Computed values

Formula & Space group & System & Functional & Remark & Unpaired electrons (charge +1) & Unpaired electrons (charge 0) & Unpaired electrons (charge -1) & Local moment on the Cu atom (charge +1, in its PAW sphere) [μB] & Local moment on the Cu atom (charge 0, in its PAW sphere) [μB] \\
\hline
MgZn3Se4 & P-43m & Cu on Mg's site, an ordered alloy & r²SCAN & the spin is unsure & 2 & 1 & 0.0 & 0.47 & 0.38 \\